Simulation summary

With r²SCAN+D3(BJ), we obtain for C$_{10}$H$_5$ClO$_3$ [P-1, no. 2] (at 2 GPa) a longest center-to-vertex distance in the Cl coordination polyhedron of 1.731 Å and a relative volume variation of -10.01 %. Calculations on NaTlIn$_2$Cl$_4$ [P2/m, no. 10] with DFT-PBEsol yield an E$_{form}$ of -1.1 eV per atom. Calculations on Ac$_2$HfN$_2$Se$_2$ [I4/mmm, no. 139] with DFT-HSE06 yield a cell volume per atom of 21 Å3/atom. Calculations on Ni$_5$PdIn$_9$ [P31m, no. 157] with PET-OMat-S (machine-learned potential) yield a frequency of the lowest Γ-point optical mode (negative values denote imaginary frequencies) of 42.14 1/cm. Calculations on CaAg$_2$GeO$_4$ [I222, no. 23] with DFT-HSE06 (remark: doubtful) yield a calculated min. direct gap of 1.630 eV. With DFT-r2SCAN, we obtain for Ni$_2$SiGe [Fm-3m, no. 225] (at 12 GPa) a unit-cell parameter a of 5.624 Å, a mass density of 8.146 g/cm^3 and a mean nearest-neighbour (NN) spacing of 2.435 Å. Calculations on Pt4Rh [I4/m] with vdW-DF-cx (remark: doubtful: it includes the strain energy of another functional's geometry) yield an E$_{form}$ of 0.0 eV per atom. With DFT-PBEsol, we obtain for PtFe$_2$CoNi [P4mm, no. 99] a net magnetization of 1.6 μB/atom.